Simulation summary

Calculations on the band of the symmetric Ge-Si stretch of Si bonded to two Ge (one mode per cell) at the reacting site after the step SiH2* → Si* + H2(g) (bridging the two atoms of one dimer (Ge and Ge)) on otherwise H-covered Si(001)-2×1, with its top layer of Ge (2.4 nm² cell) with r2SCAN+rVV10 (remark: the product may have lower forms) yield an average interatomic distance in the bonds that stretch of 2.337 Å and a Cartesian spring constant between the bonded atoms along the internuclear axis of 8.7 eV/Å².
With rev-vdW-DF2, we obtain for the band of the Si-N stretch of NH2 bonded to Si (mixed with the motion of the slab's own bonds; 4 modes per cell) at the reacting site before the step N-H* + HfCl4 → N-HfCl3* + HCl on β-Si3N4(0001) surface terminated with 6.0 NH2 and 6.0 NH per nm² (1.5 nm² cell) an average interatomic distance in the bonds that stretch of 1.741 Å.
Calculations on the band of the symmetric N-C stretch of CH3 bonded to N (2 modes per cell) at the reacting site after the step O-H* + HfCp(NMe2)3 → O-Hf(C5H5)(NMe2)2* + HNMe2 on α-cristobalite SiO2(101) with 4.9 single silanols per nm² (1.6 nm² cell) with DFT-PBEsol (remark: the product may have lower forms) yield an average interatomic distance in the bonds that stretch of 1.457 Å.
With DFT-PBEsol, we obtain for the band of the symmetric N-H stretch of NH2 bonded to two Hf (3 modes per cell) at the reacting site before the step N-H* + HfCl4 → N-HfCl3* + HCl on aminated monoclinic HfO2(001), with 3.8 bridging NH2 and 3.8 bridging OH per nm² (1.1 nm² cell) an average interatomic distance in the bonds that stretch of 1.024 Å.